ZnPt2Si2 (space group C2/m, no. 12)
functional: r²SCAN
L*: 76
redness (a*): -3
CIELAB yellow-blue coordinate b*: 3
C* (CIELAB color): 5

Cu3V2F12·12H2O (space group P-1, no. 2)
functional: HSE
calculated bandgap energy: 2.96 eV

K3SbO3 (space group P2_13, no. 198)
functional: r²SCAN
electron effective mass for density of states calculations: 5.1 mₑ
effective density of states in the conduction band at 300 K: 2.9e+20 cm^-3
energy offset of the second conduction band from the first: 0.00 eV
hole effective mass m_p*: 17 mₑ
hole DOS mass m_dh: 28 mₑ
valence band effective density of states N_v at 300 K: 3.8e+21 cm^-3

AgInSn (space group Cm)
functional: r²SCAN
average Bader volume of Ag: 21.1 Å3
average Bader volume of In: 24.2 Å3
average Bader volume of Sn: 27.0 Å3

NiCo3Y4 (space group Pmm2, no. 25)
functional: r²SCAN
maximum spin moment within an atomic sphere: 1.50 μB

TiIn2CsBr6 (space group Cm, no. 8)
functional: HSE
calculated bandgap energy: 1.15 eV

LaRb2CsI6 (space group R3, no. 146)
functional: r2SCAN+rVV10
occupation n_5p per Cs atom: 6.0
DOS-weighted average of E − E_VBM over occupied Cs 5p states: -6.96 eV
occupation n_4p per Rb atom: 6.0
DOS-weighted average of E − E_VBM over occupied Rb 4p states: -9.52 eV
occupation n_5d per La atom: 1.7
occupation n_4f per La atom: 0.2

Sc5CP2 (space group Pbam, no. 55)
functional: r²SCAN
V_zz at the C nucleus: 1.87 ×10²¹ V/m²
η of the EFG at C: 0.40
V_zz at the P nucleus: -2.79 ×10²¹ V/m²
η of the EFG at P: 0.84